{"compound": "NdLuO3 (121) surface", "space_group": "#62", "system": "atoms: as cut, against: InP", "method": "r2SCAN", "remark": "4f levels left out", "semilocal ionisation energy [eV]": 7.04, "semilocal electron affinity [eV]": 2.01, "barrier for electrons from InP without a hybrid [eV]": 2.33, "barrier for holes from InP without a hybrid [eV]": 1.68, "limiting barrier from InP without a hybrid [eV]": 1.68}
{"compound": "Dy3GaO6", "space_group": "#36", "method": "r2SCAN", "shear modulus [GPa]": 70, "Young's modulus [GPa]": 183}
{"compound": "TiSn2O6", "space_group": "#60", "method": "G0W0 with the Bethe-Salpeter equation (from r2SCAN)", "remark": "only a ceiling", "calculated binding energy of the exciton that the optical gap counts [eV]": 0.48}
{"compound": "Rb2WO4 (20-1) surface", "space_group": "#12", "method": "r2SCAN", "surface energy [J/m2]": 0.22}
{"compound": "K7BaW8O24", "space_group": "#221", "method": "r2SCAN", "net moment [μB/atom]": 0.00}
{"compound": "K3Mg3SbAs2", "space_group": "#67", "method": "HSE06", "calculated least direct gap [eV]": 1.93, "calculated band gap with spin-orbit coupling [eV]": 1.78}
{"compound": "Yb3AsN", "space_group": "Pm-3m", "method": "r2SCAN", "density [g/cm³]": 9.94, "cohesive energy [eV/atom]": 4.05, "states at Fermi level [per eV per atom]": 0.81}
{"compound": "CsInB2N2", "space_group": "#166", "method": "r2SCAN+rVV10", "density [g/cm³]": 3.47, "energy above competing phases [meV/atom]": 36, "cohesive energy [eV/atom]": 5.26, "states at Fermi level [per eV per atom]": 0.23}
{"compound": "CoFe3N4", "space_group": "#215", "method": "r2SCAN", "energy of formation [eV/atom]": -0.05}
{"compound": "IrInSn (111) surface", "space_group": "#216", "method": "r2SCAN+rVV10", "surface energy [J/m2]": 1.08}
{"compound": "Bi2Ru2O7 pyrochlore", "method": "r2SCAN", "shear modulus [GPa]": 87, "Young's modulus [GPa]": 225}
{"compound": "Ta6W5Sb2", "space_group": "#123", "method": "r2SCAN", "volume [Å³/atom]": 18.9}